According to HSE03, CdMnS2 in #156 (remark: not the ground state) has a calculated band gap of 1.81 eV. When Mn0.5Cd0.5S (alloy) is measured, the optical gap is 2.24 eV (powder, direct-gap plot, (αhν)^2, diffuse reflectance Tauc plot).
According to GFN1-xTB (tight binding), AlAs2Ga in #115 (under biaxial strain of +1.6% in the (001) plane, other dimensions fixed) has a total energy per atom referenced to zero strain of 4.767 meV per atom and a mean in-plane stress σ∥ (positive = tensile) of 1.960 GPa.
According to MACE-MPA-0 (machine-learned potential), O3PbTi in #160 (fixed BaTiO3 cell) has a wavenumber of the lowest-lying optical phonon at the Brillouin zone centre (negative if imaginary) of 55.01 cm⁻¹.
According to hybrid DFT (HSE06), a freestanding sheet of SbScSe3 (remark: doubtful) has an E_vac − E_VBM of 5.26 eV.
At the optB88-vdW level, Mo2SeTe7W2 in #6 shows a density of states N(E) averaged over approximately EF ± 0.4 eV of 0.293 states/eV per atom.
According to PBE+D3(BJ), Br2F2Ti in #65 has a calculated direct gap Eg,dir of 0.689 eV.
At the TPSS level, SnSi5C6 in Cm shows a hole effective mass (harmonic mean over directions) of 0.688 mₑ.
According to DFT (PBEsol), Pb3Si in #156 has a C33 of 49.67 GPa and a C44 of 6.34 GPa.
According to PET-MAD-S 1.6 (machine-learned potential), As2CuIn3Se2 in #115 (under uniaxial strain of +1.5% in the [110] direction) has an average volume per atom of 26.5 A^3/atom.
According to SCAN, hexagonal NiSe in P63/mmc (at 2.5 GPa) has a density of states N(E) averaged over approximately EF ± 0.2 eV of 0.609 states/eV per atom and an average Fermi velocity of 4.268 10⁵ m/s.
According to DFT (r2SCAN), AuAg2Cu2In7 in P2 (-3% biaxial strain in the (001) plane) has a lattice parameter a of 5.215 angstrom, a lattice constant b of 9.319 angstrom, a c of 5.829 angstrom, a calculated density of 9.251 g/cm^3, a nearest-neighbor distance averaged over all atoms of 2.750 angstrom and a shortest Au nearest-neighbour distance of 2.846 angstrom.
At the DFT (r2SCAN) level, MoSi4Ti3 in #47 shows a density of states N(E) averaged over approximately EF ± 0.2 eV of 0.544 states/eV per atom.